LDA gives AlVAs2I2 (No. 8) an average DOS within approximately ±0.2 eV of the Fermi level of 0.542 states/eV per atom and a maximum atom-resolved spin moment of 0.000 μ_B.